First-principles data

formula	space group	expt.	theory	result
rhombohedral platinum niobium nitride Pt₂Nb₁₄N₁₃	R3m	-	r²SCAN	mass per unit volume 9.39 g/cm3; E_hull (compound itself excluded from the hull) 46 meV atom⁻¹; cohesive energy per atom 6.88 eV per atom; DOS at the Fermi level 0.15 per eV per atom
trigonal magnesium tin nitride MgSnN₂	P3m1	-	r²SCAN+rVV10	mass per unit volume 5.72 g/cm3; E_hull (compound itself excluded from the hull) 127 meV atom⁻¹; cohesive energy per atom 4.15 eV per atom
tetragonal Sr₂Bi₂W₃SiO₁₆	P-4	-	r²SCAN+rVV10	mass per unit volume 7.29 g/cm3; E_hull (compound itself excluded from the hull) 47 meV atom⁻¹; cohesive energy per atom 6.03 eV per atom
orthorhombic KYGeS₃	Pnma	-	r²SCAN+rVV10	mass per unit volume 3.26 g/cm3; E_hull (compound itself excluded from the hull) 60 meV atom⁻¹; cohesive energy per atom 4.63 eV per atom
orthorhombic CsLiB₂C₁₄	Pmm2	-	r²SCAN	mass per unit volume 2.52 g/cm3; E_hull (compound itself excluded from the hull) 14 meV atom⁻¹; cohesive energy per atom 6.87 eV per atom; DOS at the Fermi level 0.01 per eV per atom
monoclinic BaCu₃Ni₃Mn(P₂O₇)₄	P2	-	r²SCAN+U	mass per unit volume 4.23 g/cm3
IrPd7Bi2Sb6	P-3m1	-	r²SCAN	mass per unit volume 10.31 g/cm3; E_hull (compound itself excluded from the hull) 48 meV atom⁻¹; cohesive energy per atom 3.83 eV per atom; DOS at the Fermi level 0.55 per eV per atom
orpiment (As2S3)	P21/c	density = 3.4 g/cm³ (orpiment); As2S3 (phase not stated): cohesive energy = 3.32 eV per atom (heats of formation)	r²SCAN+rVV10	mass per unit volume 3.46 g/cm3; E_hull (compound itself excluded from the hull) -27 meV atom⁻¹; cohesive energy per atom 3.24 eV per atom
tetragonal intermetallic Ca₈Sn	I4/mmm	-	r²SCAN	mass per unit volume 2.17 g/cm3; E_hull (compound itself excluded from the hull) 82 meV atom⁻¹; cohesive energy per atom 2.39 eV per atom; DOS at the Fermi level 0.61 per eV per atom
Y2ThGeON4	I4/mcm	-	r²SCAN	mass per unit volume 7.96 g/cm3; E_hull (compound itself excluded from the hull) 7 meV atom⁻¹; cohesive energy per atom 6.29 eV per atom
orthorhombic ZnSnN2	Pna21	-	r²SCAN	mass per unit volume 6.54 g/cm3; E_hull (compound itself excluded from the hull) -71 meV atom⁻¹; cohesive energy per atom 3.67 eV per atom
monoclinic Hg₃TeSe₂	Cc	-	r²SCAN+rVV10	mass per unit volume 7.97 g/cm3; E_hull (compound itself excluded from the hull) 21 meV atom⁻¹; cohesive energy per atom 1.89 eV per atom; DOS at the Fermi level 0.01 per eV per atom
IrOsSbTeS2	Pca21	-	r²SCAN+rVV10	mass per unit volume 10.45 g/cm3; E_hull (compound itself excluded from the hull) 87 meV atom⁻¹; cohesive energy per atom 5.03 eV per atom
rhombohedral hafnium tantalum carbide HfTa₂C₂	R-3m	-	PBEsol	mass per unit volume 14.38 g/cm3; E_hull (compound itself excluded from the hull) -8 meV atom⁻¹; DOS at the Fermi level 0.19 per eV per atom
PbLu2S4	Pnma	PbLu2S4 (phase not stated): density = 6.964 g/cm³ (orthorhombic, X-ray density)	r²SCAN	mass per unit volume 6.82 g/cm3; E_hull (compound itself excluded from the hull) 49 meV atom⁻¹; cohesive energy per atom 5.12 eV per atom
monoclinic erbium tungsten molybdenum oxide Er₈WMo₇O₂₄	P2₁/c	-	r²SCAN+U	mass per unit volume 8.81 g/cm3; E_hull (compound itself excluded from the hull) 33 meV atom⁻¹